crystal  case  theory  remark  result
Si-terminated MnP-type NiSi(001) under a thin melt-quenched TiN layer  overlayer of 45 atoms/nm², averaged over 2 samples, substrate cut with its top layer 0.59 Å above the next (Ni) layer, surface cell area 103 Å²  PBEsol + Boltzmann transport  the same calculation in r2SCAN missed its lab check on pure metals; a learned potential made the layer; the bare face reconstructs in this cell; so thin a layer can crystallize, which makes the result depend on the cell  surface diffuseness 1 − p (0 = fully specular) 0.685; direction-averaged (ρ − ρ_bulk)·d per surface of a thick film 11.89 μΩ cm nm; excess resistivity × film thickness per surface, thick-film limit, for current flow along [010] 16.37 μΩ cm nm; excess resistivity × film thickness per surface, thick-film limit, for current flow along [100] 7.40 μΩ cm nm
amorphous In_4Sn_1Zn_1O_x  -  hybrid DFT (HSE06)  a learned potential made the glass; not checked against measurements  relative contribution of In orbitals to the top valence state 4 %; relative contribution of Sn orbitals to the top valence state 0 %; relative contribution of Zn orbitals to the top valence state 9 %; relative contribution of O orbitals to the top valence state 87 %
an isolated pair of neutral O and Ba atoms  lowest electronic state found, head-on collision, by centre-of-mass energy  scalar-relativistic Hartree-Fock  not checked against measurements  closest-approach distance at 1000 eV 0.4783 Å; closest-approach distance at 3000 eV 0.3123 Å
slab model of the orthorhombic Pca21 HfO2 (101) surface (free-standing, 8 cation layers)  polar c axis, 36 Å² surface cell with 1 H2O adsorbed per face and 1 H⁺ moved from the P+ face to the P− face  r2SCAN+rVV10  not checked against measurements  mean bond length of oxygen with 2 cation neighbours on the positively polarised face 2.02 Å; ⟨q_Bader⟩ of O_2c at the positive polar surface -1.28 e; mean bond length of oxygen with 3 cation neighbours on the positively polarised face 2.16 Å; ⟨q_Bader⟩ of O_3c at the positive polar surface -1.32 e; average bond length of OH coordinated to 2 cations on the positively polarized surface 2.20 Å; ⟨q_Bader⟩ for OH coordinated by 2 cations on the positive polar face -0.69 e